DFT results

Crystal	Space group	Case	Functional	Remark	Result
Si	Fd-3m	interstitial Mg at the Lomer edge dislocation, Burgers vector 1/2⟨110⟩, line along ⟨110⟩, glide plane (001), core structure: 5/7 ring, one defect per 15.4 Å of line	HSE06 on r²SCAN geometries	the same calculation in r2SCAN missed its lab check; the crystal between the cell's cores is strongly sheared	binding energy to the dislocation (positive if they attract, Fermi level at mid-gap, charge +1 at the core and +2 in the bulk) 0.95 eV; binding energy to the dislocation (positive if they attract, charge +2) 0.78 eV; binding energy to the dislocation (positive if they attract, charge +1) 1.30 eV
SiC	P6₃mc	N_C at the C core of the basal-plane 90° Shockley partial dislocation, 4H polytype, Burgers vector 1/3⟨1-100⟩, line along ⟨11-20⟩, glide plane (0001), core structure: glide set, with the double-period reconstruction, one defect per 12.3 Å of line	DFT-r2SCAN	this method missed its lab check in Si	binding energy to the dislocation (positive if they attract, charge +1) 0.52 eV